Simulation summary

Within rev-vdW-DF2//r²SCAN+rVV10, HfCl4 adsorbed on a full inhibitor layer of aniline (bound by aniline + OH* → C6H6N* + H2O; 3.9 per nm²), less one molecule per cell, on amorphous Ta₂O₅ surface with an OH density of 4.7 nm⁻² (in-plane cell area 1.27 nm²) (remark: not checked against measurements; one patch of a glass that a learned potential made; the slab has a lower form) is found to have a molecular adsorption energy (negative if bound) of -0.85 eV. Within rev-vdW-DF2, Co_Se in free-standing monolayer 2H-MoSe₂ is found to have a most stable charge with Fermi level in mid gap of 0.00 e.